Computed values

At the AM05 level, hexagonal AlZr₃N₂ [P6₃/mmc, hexagonal] shows an electronic density of states near the Fermi level (within about 0.4 eV) of 0.451 states/eV per atom. According to DFT-PBEsol, orthorhombic SnPtS (100) [Pca2₁, orthorhombic] (9.2 Å thick film) has a specific surface energy of 1.1 J m-2. According to DFT-HSE06, silver-site copper (site 2 of 2) in trigonal Al₅Ag [P3m1, trigonal] (site fraction 1/8) has an electronic density of states near the Fermi level (within about 0.4 eV) of 0.325 states/eV per atom. At the DFT (LDA) level, trigonal Sn₂Ti₆O [P-3m1, trigonal] shows an electronic density of states near the Fermi level (within about 0.2 eV) of 1.033 states/eV per atom. According to SOGGA, tetragonal HfFe₂F₈ (110) [I-42m, tetragonal] (3.5 Å thick film) has a maximum spin magnetic moment on a single atom of 3.633 μB. According to DFT-PBEsol, monoclinic MnY₂Si₂ [C2/m, monoclinic] has an electronic density of states near the Fermi level (within about 0.4 eV) of 0.663 states/eV per atom and a maximum spin magnetic moment on a single atom of 2.381 μB. According to DFT-r2SCAN, silicon-site gold in chalcopyrite magnesium silicon arsenide (dopant: Au, 10%) has a unit-cell parameter a of 5.893 angstrom, a c-axis lattice parameter of 10.89 angstrom, a mean dopant–neighbour distance over the 4 closest atoms of 2.508 angstrom and a ΔV_atom/V_atom of 1.087 %. According to DFT-r2SCAN, cubic Zn₄Ag₃CuHf₄Mg₄ [P-43m, cubic] has a formation enthalpy of -0.1 eV per atom. According to DFT-HSE06, monoclinic RhFeS₄ (010) [P2₁/c, monoclinic] (11.0 Å thick film) (remark: doubtful) has a VBM depth below vacuum of 5.3 eV. According to DFT-PBEsol, orthorhombic Co₂FeNb₃Ti₆ [Cmmm, orthorhombic] has a Ti₂NbCo–Ti₂NbFe mixing energy (P4/mmm endmembers as reference) of 3.887 meV atom⁻¹, a Voigt-Reuss-Hill Poisson ratio ν_VRH of 0.364, a longitudinal sound velocity vl (polycrystalline) of 5.721 km/s, a polycrystalline transverse sound velocity of 2.642 km/s and a θD^el of 361.1 K. At the PET-OMAD-S (machine-learned potential) level, monoclinic NbTaBa₄Li₆N₈ [C2, monoclinic] shows a polycrystalline transverse sound velocity of 2.526 km/s and a θD^el of 339.0 K. At the r2SCAN+D3(BJ) level, trigonal Pd₂Se₃S [P-3m1, trigonal] shows an electronic density of states near the Fermi level (within about 0.4 eV) of 0.357 states/eV per atom and a PdSe₂–PdS₂ mixing energy (P-3m1 endmembers as reference) of 2.257 meV atom⁻¹.